Simulation summary

Formula & Symmetry & Case & Functional & Remark & Result \\
\hline
LuScCu2O2SeS & Imm2 & - & SevenNet-0 (machine-learned potential) & doubtful: the cell and its end members may not have kept one structure & enthalpy of mixing ΔH$_{mix}$ from the P4mm end members LuScCu$_2$O$_2$Se$_2$ and LuScCu$_2$O$_2$S$_2$ 1.693 meV atom⁻¹ \\
Ba$_2$ZnO$_3$ & C2/c & Cs atom occupying a Ba lattice site (site 1 of 2), 1/8 substitution & DFT-r2SCAN & - & substitution energy E$_{sub}$ 4.2 eV \\
Fe$_3$Co$_3$Ni & I4mm & - & PBEsol+DMFT & - & largest screened d-shell local moment in the paramagnetic phase 2.291 μ_B; largest equal-time local magnetic moment of any d shell 2.604 μ_B \\
In$_5$GaAs$_2$Sb$_4$ & Pm & Ge atom occupying a Sb lattice site (site 4 of 4), 1/8 substitution & DFT-r2SCAN & - & substitution energy E$_{sub}$ 0.6 eV \\
Lu$_2$SnCl$_2$ & P-3m1 & two-dimensional structure, layer count 1 & r2SCAN+D3(BJ) & - & electronic density of states near the Fermi level (within about 0.2 eV) 0.191 states/eV per atom \\
BaVO2H & Pmmm & F substituting for O, 1 in 12 & HSEsol & - & net spin magnetisation per cell 13 μ_B; highest spin magnetic moment among all atomic sites 1.679 μ_B \\
BaPt$_4$Al$_4$ & - & (101) surface slab, ≈8-Å-thick layer with the outermost Al substituted by Zn, indices in the ordered crystal's lattice basis & DFT-PBEsol & doubtful & electronic density of states near the Fermi level (within about 0.2 eV) 0.506 states/eV per atom \\
LuO$_2$ & C2/m & Se atom occupying an O lattice site (next to 1 O), 1/16 substitution & DFT-HSE06 & - & unit cell dimension a 6.871 Å; lattice parameter b 3.634 Å; cell length c 6.234 Å; mean separation between the doped site and its nearest neighbour (NN) 1.771 Å; atomic volume change ΔΩ/Ω$_0$ 5.795 % \\